DFT results

Crystal  Case  Functional  Remark  Energy change from the stoichiometric interface (relative to F2 at 0 K, uncorrected) [eV per F added]
zero-bias MIM junction of FE ZrO2(001) (Pca2_1) with Mo(110) on both sides  8 cation planes thick, bcc Mo strained to fit the film, abrupt single-domain model, polarization counted from cubic fluorite, with 1/2 F added for each outermost cation at its top interface, polarized toward the top interface  LDA on r²SCAN+rVV10 geometries  not checked against measurements; includes any change in the interface's reconstruction  -4.29